Task: estimate the r2SCAN result for InGaN₂ (No. 115) (-3% (001) biaxial strain, out-of-plane dimension fixed).
Answer: strain energy per atom 29.55 meV/atom and mean in-plane stress σ∥ (positive = tensile) -12.33 GPa